{"formula": "zero-bias MIM junction of FE Hf0.5Zr0.5O2(001) (Pca2_1) with W(110) on both sides", "case": "thickness: 8 cation planes, alloy: ordered, electrodes: bcc W strained to the film, model: abrupt, single-domain, P reference: cubic fluorite, top interface: 100% Al on the outermost cation sites and 1/2 O removed per site, P direction: top to bottom", "xc": "r2SCAN+rVV10", "remark": "not checked against measurements", "top-contact Schottky barrier for electrons minus that of the stoichiometric contact [eV]": 0.78}
{"formula": "zero-bias MIM junction of FE Hf0.5Zr0.5O2(001) (Pca2_1) with Mo(110) on both sides", "case": "8-cation-plane ordered alloy film, Mo (bcc) strained to match, abrupt contacts, up-polarized single-domain state, P vs. cubic fluorite, top contact with 1/2 added N per terminal cation", "xc": "LDA on r2SCAN+rVV10 geometries", "remark": "not checked against measurements", "top-contact Schottky barrier for electrons minus that of the stoichiometric contact [eV]": 0.18}
{"formula": "a shorted capacitor of polar (Pca21) Hf0.5Zr0.5O2 (111) between Ru(0001) electrodes", "case": "6 cation planes thick, ordered alloy, hcp Ru strained to fit the film, abrupt single-domain model, polarization counted from cubic fluorite, with 1 O removed for each outermost cation at its top interface, polarized away from the top interface", "xc": "RPBE on r2SCAN+rVV10 geometries", "remark": "not checked against measurements", "top-contact Schottky barrier for electrons minus that of the stoichiometric contact [eV]": -0.23}